Simulation summary

PBEsol predicts that CaMgCuO₃ (space group Imm2, #44) (under an applied pressure of 8 GPa) has a lattice constant a of 2.978 Å, a lattice constant b of 3.691 Å, a lattice constant c of 11.45 Å, a density of 4.641 g/cm³, a mean distance to the nearest neighbour of 1.949 Å and a shortest distance from Cu to its first shell of neighbours of 1.851 Å. r2SCAN gives YTaO₄ (space group P4̄m2, #115) a hole mass (harmonic mean over directions) of 1.373 m_e. PW91 predicts that YPbPS (space group P4/mmm) (-1.5% biaxial strain in the (001) plane) has an energy relative to the unstrained cell of 7.213 meV/atom and a mean in-plane stress, positive in tension of -3.159 GPa. PET-OMat-S (machine-learned potential) gives HfTi7Si7Ge (space group Pm) (+3% biaxial strain in the (001) plane) an energy relative to the unstrained cell of 23.97 meV/atom and a mean in-plane stress, positive in tension of 7.844 GPa. PBE gives BiBa₂NbO₆ (space group P4/mmm, #123) a volume of 16.2 Å³ per atom. PBEsol predicts that Pb₂ZrNbO₆ (space group P4mm, #99) has a volume of 14.0 Å³ per atom. r2SCAN gives a sheet of AsTeCl an electron affinity of 3.89 eV. PBE predicts that LuSi2NbO8 (space group I-4m2) (remark: doubtful) has an electron effective mass of 2.26 electron masses. revPBE gives ordered SnS₀.₁₂₅Se₀.₈₇₅ (space group Pm, #6) a calculated smallest direct gap of 0.717 eV. PET-MAD-S 1.6 (machine-learned potential) gives ordered Ta₀.₂₅Nb₀.₇₅P (space group Pmm2, #25) a formation energy of -1.08 eV per atom. PBE gives matlockite (PbFCl) (space group P4/nmm) (-3% biaxial strain in the (001) plane) a hole mass (harmonic mean over directions) of 0.913 m_e, an energy relative to the unstrained cell of 8.191 meV/atom and a mean in-plane stress, positive in tension of -2.039 GPa. PBEsol predicts that Fe₂Pt₃Pd₃ (space group P4mm, #99) (+2.4% biaxial (001) strain at constant perpendicular cell length) has a mean distance to the nearest neighbour of 2.741 Å, a shortest distance from Pd to its first shell of neighbours of 2.741 Å and a longest distance from Pd to its first shell of neighbours of 2.780 Å. PBE+D3(BJ) gives ordered SnS₁.₇₅Se₀.₂₅ (space group P3m1, #156) (+2.4% biaxial (0001) strain at constant perpendicular cell length) a mean distance to the nearest neighbour of 2.624 Å, a shortest distance from Se to its first shell of neighbours of 2.711 Å and a longest distance from Se to its first shell of neighbours of 2.711 Å. PET-OMat-S (machine-learned potential) predicts that GaAlNP (space group P3m1, #156) (uniaxial strain ∥ [112̄0]: -2.4%) (remark: without LO-TO splitting) has a highest zone-center phonon of 642 cm⁻¹. PW91 gives V₃Te₄ (space group C2/m, #12) a magnetic moment of 0.30 μB per atom. SCAN predicts that TaReS₂Se₂ (space group P3m1, #156) has a density of states within about 0.2 eV of the Fermi level of 0.707 states/eV per atom and a largest spin moment on one atom of 0.001 μB.